Computed values

We ran GGA-PBEsol on Au$_{10}$BiIn (C2) ((100)-plane biaxial strain: -1.5%, cell clamped out of plane) and found that its density of states within about 0.4 eV of the Fermi level is 0.284 states/eV per atom, its energy relative to the unstrained cell is 8.622 meV/atom and its mean in-plane stress, positive in tension is -5.084 GPa.
When Ge$_{2}$Si$_{6}$TaW$_{3}$ (Cm) is calculated with GGA-PBE, the density of states within about 0.4 eV of the Fermi level is 0.243 states/eV per atom.
When IrNi$_{2}$Si$_{8}$Ti (Cmmm) is calculated with GGA-PBE, the density of states within about 0.4 eV of the Fermi level is 0.329 states/eV per atom.
When BaSrAu10 (P6/mmm) is calculated with PW91, the density of states within about 0.4 eV of the Fermi level is 0.371 states/eV per atom.